DFT results

Task: estimate the HSE06 on r2SCAN geometries result for an O atom (bonded to 2 In and 2 Ga; to 1 In and 2 Ga without the defect; 3.77 Å from the defect) at interstitial H (charge -1; as H on metal; nearest metals Zn at 1.6 Å, Zn at 1.7 Å, In at 3.2 Å, In at 3.2 Å and Ga at 3.3 Å) in amorphous-phase InGaZnO4 (remark: such values missed their lab check; a learned potential made the glass; usually not the lowest form at this charge).
Answer: quadrupole coupling C_Q of ¹⁷O -2.49 MHz